Zr2Ni3In5 [Cmc21] by r²SCAN -> cell volume per atom 18.4 Å³ per atom
La4Sb2Te [I-42d] by r2SCAN+rVV10 -> La 5d orbital occupancy per atom 2.3, La 5d-band center vs. E_F (occupied states) -2.05 eV, La 4f orbital occupancy per atom 0.1, La 4f-band center vs. E_F (occupied states) -1.70 eV, Sb 5s orbital occupancy per atom 1.5, Sb 5s-band center vs. E_F (occupied states) -9.27 eV
La2PbSb [Cmcm] by r2SCAN+rVV10 -> nearest-neighbour La–Sb distance 3.14 Å, shortest Pb–Pb distance 3.27 Å
Ce4Y2O11 [P-4m2] by r²SCAN -> m_e* 14.00 m0
NH4Co(HCO2)Cl2 [C2/c] by r2SCAN+U+rVV10 -> magnitude of the O quadrupole coupling constant 7.00 MHz, frequency of the uppermost O NQR line 1.94 MHz, chlorine electric field gradient (V_zz) -5.65 ×10²¹ V/m², η of the EFG at Cl 0.13, magnitude of the Cl quadrupole coupling constant 11.2 MHz, frequency of the uppermost Cl NQR line 5.60 MHz
Ca3CoO6 [C2] by r2SCAN+U shifted to the HSE06 gap -> calculated optical absorption onset relative to E_g 0.02 eV, direct absorption onset at α = 10 μm⁻¹ 1.83 eV, coefficient of direct absorption for 589 nm light 23 per μm, limiting efficiency of a 0.5-micrometre-thick solar cell based on the direct absorption spectrum 30.5 %
hexagonal cesium cadmium chloride by r2SCAN+rVV10 -> Cs 5p orbital occupancy per atom 6.0, cesium 5p band centre (filled states only, valence band top at zero) -5.93 eV, Cd 4d orbital occupancy per atom 10, cadmium 4d band centre (filled states only, valence band top at zero) -6.61 eV, Cl 3p orbital occupancy per atom 5.7, chlorine 3p band centre (filled states only, valence band top at zero) -1.20 eV
Y3AsP2 [P-3m1] by r²SCAN -> nearest-neighbour Y–P distance 2.85 Å, nearest-neighbour Y–As distance 2.90 Å
K2Cu3Zn(PO4)3F [P21/m] by r2SCAN+U -> zinc electric field gradient (V_zz) 1.71 ×10²¹ V/m², η of the EFG at Zn 0.37, magnitude of the Zn quadrupole coupling constant 5.03 MHz, frequency of the uppermost Zn NQR line 1.47 MHz, fluorine electric field gradient (V_zz) 8.22 ×10²¹ V/m², η of the EFG at F 0.88
BaMg6Au3 [P21/m] by r²SCAN -> Ba 5d contribution to N(E_F) in states per eV per Ba atom 0.92, Au 5d contribution to N(E_F) in states per eV per Au atom 0.044
La2SnSi2 [P4/mbm] by r²SCAN -> worst-axis ρ_0λ 28.7 ×10⁻¹⁶ Ω m²
LaFeAl9 [P63/mmc] by r²SCAN -> bare intraband plasma frequency ħω_p 3.62 eV, lowest plasmon frequency 15.01 eV, −ε_1/ε_2 at 633 nm 0.20, α_s (opaque sample) 33 %, daylight transmittance of a 10 nm film 13 %, bandwidth of hyperbolic dispersion 0.00 eV